Computed values

We ran r2SCAN molecular dynamics on the recoil ejection of Cl from the surface of chlorinated monoclinic HfO2(-111) bearing 2.3 terminal Cl/nm² and 6.9 μ-Cl/nm² (T = 0 K, cell area A = 1.31 nm², E_recoil = 5.999 eV, outward and ⊥ surface, Cl bound to 3 substrate Hf atoms, height −0.47 Å relative to the topmost atom, single trajectory) (remark: the fragment may still share charge with the slab where its flight was stopped) and found that its kinetic energy of the chlorine atom's motion normal to the surface at 9.34 fs into the trajectory is 5.29 eV, its kinetic energy of the chlorine atom's motion normal to the surface at 19.93 fs into the trajectory is 4.09 eV, its kinetic energy of the chlorine atom's motion normal to the surface at 32.05 fs into the trajectory is 3.05 eV, its kinetic energy of the chlorine atom's motion normal to the surface at 43.55 fs into the trajectory is 2.38 eV, its kinetic energy of the chlorine atom's motion normal to the surface at 59.26 fs into the trajectory is 1.79 eV and its kinetic energy of the chlorine atom's motion normal to the surface at 76.92 fs into the trajectory is 1.41 eV. We ran r2SCAN molecular dynamics on one impact of a neutral 50 eV Ar atom on Si(111), with one H on each top Si atom, after 5.2 exchanges per nm² of H for Cl (incident along the normal, on a line that passes 1.16 Å from Cl 2.0 Å above the top and 1.16 Å from Si 0.1 Å below the top, slab at 0 K) (remark: not checked against measurements; the slab is thin for this impact; one trajectory, not a mean) and found that its kinetic energy retained by the reflected argon is 2.31 eV, its energy ratio E_1/E_0 of the scattered Ar projectile is 4.6 %, its θ_f (scattered Ar, from normal) is 28 degrees and its angle between the incoming and outgoing velocity vectors of the reflected argon is 152 degrees.